{"formula": "amorphous SiO2 bearing 4.1 OH groups per square nanometer", "case": "C atom (in C12H34N4Zr; bonded to 3 H and C; 5.1 Å above the adsorbate-free surface's top heavy atom) of reacted Zr(NEtMe)4 (turned into C12H34N4Zr (with H2 from the slab, on O)), adsorbate coverage of 0.69 per nm²", "xc": "r²SCAN ΔSCF on r²SCAN+rVV10 geometries", "remark": "its lab check passed, but had no case like this; one small patch, and a learned potential made the glass; the surface is metastable, as it has a lower form; other products may be lower", "C 1s XPS peak position on a binding-energy scale zeroed at the adsorbate-free surface's vacuum level and calibrated with one measured line [eV]": 291.38}
{"formula": "BHCl* → BH* + Cl* on Rh(111)", "xc": "r²SCAN+rVV10//rev-vdW-DF2", "remark": "the same calculation in rev-vdW-DF2 missed its lab check; the slab's lower magnetic state isn't used", "ETS − EIS, with the adsorbed reactant as initial state [eV]": 0.07}
{"formula": "ruthenium monoaluminide", "sg": "Pm-3m, #221", "case": "Zn diffusion by exchange with a vacancy, substitutional on the Al site, paired with V_Al", "xc": "r2SCAN", "remark": "not checked against measurements; a structure wasn't relaxed in its final electronic state; an upper bound; activation energies built on it missed their lab check", "activation energy for migration in three dimensions [eV]": 3.44, "peak energy of the highest impurity–vacancy exchange step, measured from the most strongly bound impurity–vacancy pair [eV]": 3.39}
{"formula": "elementary step *CH3CH → *CH3C + *H over Sc/Si-terminated ScSi(010) (lattice parameters ordered c < a < b)", "xc": "rev-vdW-DF2", "remark": "this method missed its lab check", "ETS − EIS, with the adsorbed reactant as initial state [eV]": 0.82}
{"formula": "CHCHCHCHCCHC* → CCHCHCHCCHC* + H* on Ru(10-11)", "xc": "optB88-vdW//rev-vdW-DF2", "remark": "not checked against measurements", "reaction energy at infinite separation of the adsorbed species [eV]": -0.57}
{"formula": "oxygen interstitial (O_i) in amorphous In-Ga oxide with In:Ga = 1:5", "case": "at a site where it rests at charge 0 as a peroxide ion, with O bonded to Ga at 1.89 Å, In at 2.19 Å, and O bonded to Ga at 1.92 Å, Ga at 1.99 Å, Fermi level at the conduction band minimum, against ½O2", "xc": "DD-PBE0", "remark": "a learned potential made the glass; not checked against measurements, and a related check on crystals missed; one site in one model", "defect formation energy E^f[X^q] for q = 0 [eV]": 1.09, "defect formation energy E^f[X^q] for q = -2 [eV]": -2.77}
{"formula": "nickel disilicide", "sg": "Fm-3m, #225", "case": "F at an interstitial site (F_i)", "xc": "RPBE", "remark": "not checked against measurements; the real crystal may never be dilute in its defects", "formation energy above that of the most favorable F site, at the Ni-rich extreme where the formation energy of a native defect falls to zero [eV]": 0.76, "formation energy above that of the most favorable F site, at the Si-rich extreme where the formation energy of a native defect falls to zero [eV]": 0.73, "formation energy relative to the most stable F site, at the midpoint of the chemical potential range [eV]": 0.43}
{"formula": "h-BN (monolayer, free-standing), defect: Cr_N", "xc": "dielectric-dependent range-separated hybrid r²SCAN", "stable charge state at midgap Fermi level [e]": 0.00, "highest stable charge state [e]": 2, "smallest stable q (signed) [e]": -1}
{"formula": "gas-phase dissociation Me2S → CH3SCH2 + H", "case": "parent molecule: dimethyl sulfide", "xc": "CCSD(T)//ωB97X-D3(BJ)", "remark": "not checked against measurements", "0 K bond dissociation energy [eV]": 3.97}
{"formula": "hydroxylated (0001) surface of α-Al2O3 with a bridging OH density of 15.3 nm⁻²", "case": "Al atom (in AlCl; bonded to Cl, and to 3 O of the surface) of the adsorbed product of the step O-H* + O-AlMeCl* → (O)2AlCl* + CH4 (earlier: AlMe2Cl monomer binds at O-H and loses Me as CH4), adsorbate coverage of 0.73 per nm²", "xc": "HSE06 ΔSCF on r²SCAN+rVV10 geometries", "remark": "its lab check passed, but had no case like this; the product may have lower forms", "ΔBE(Al 2p3/2) vs. the substrate peak [eV]": 0.56}
{"formula": "amorphous In-Ga-Zn oxide (In:Ga:Zn = 1:3:6)", "case": "O atom (bonded to 4 Zn; 3.01 Å from the defect) at an O vacancy holding one H (charge -1; as H on metal; the missing O was bonded to 1 In, 1 Ga and 2 Zn; nearest metals Ga at 1.9 Å, Zn at 2.0 Å, Zn at 2.3 Å, In at 2.9 Å and Zn at 3.5 Å)", "xc": "r2SCAN", "remark": "such values missed their lab check; a learned potential made the glass; it may ionize in a larger cell; metals trap two of the electrons, and in HSE06 such forms are almost never as stable as charge +1", "C_Q (e²qQ/h) of ¹⁷O [MHz]": 1.08, "quadrupole asymmetry parameter η": 0.81}
{"formula": "gaseous HfCl2(OMe)", "case": "name: dichloro(methoxo)hafnium", "xc": "ωB97M-V without VV10//ωB97X-D3(BJ)", "remark": "not checked against measurements", "static electronic polarizability (αxx + αyy + αzz)/3 [Å^3]": 13.6}